Simulation summary

Formula & Space group & Case & Theory & Remark & Surface energy [J m-2] \\
\hline
Al5Si18C20PN4 & P1 & (101) surface & DFT-r2SCAN & may be polar & 3.38 \\
(100) ε-Cu$_{3}$Sb surface & - & - & DFT-r2SCAN & - & 0.43 \\
(021) Sc$_{3}$TaO$_{7}$ surface & C222$_{1}$ & - & DFT-r2SCAN & - & 1.00 \\
BaSrIrTaO6 & F-43m & (311) surface & DFT-r2SCAN & may be polar & 1.61 \\
La4MgNi & F-43m & (110) surface, no spin & DFT-r2SCAN & - & 0.86 \\
(101) Li$_{7}$BiS$_{2}$ surface & P4$_{1}$2$_{1}$2 & - & r²SCAN+rVV10 & - & 0.60 \\
(1$\bar{1}$0) K$_{2}$Pb$_{3}$O$_{4}$ surface & P1 & - & DFT-r2SCAN & - & 0.34 \\
(105) SrBeF$_{4}$ surface & I4$_{1}$/a & - & DFT-r2SCAN & - & 0.64 \\
(110) Si$_{3}$O$_{6}$S surface & P1 & - & DFT-r2SCAN & - & 1.75 \\
(110) AgHg$_{2}$BS$_{4}$ surface & Pmn2$_{1}$ & - & DFT-r2SCAN & - & 0.19 \\
(0001) CsCu$_{3}$S$_{2}$ surface & P$\bar{3}$m1 & - & r²SCAN+rVV10 & - & 0.34 \\
Cu3Al2W2O12 & Pn-3 & (211) surface & r²SCAN+U & may be polar & 1.54 \\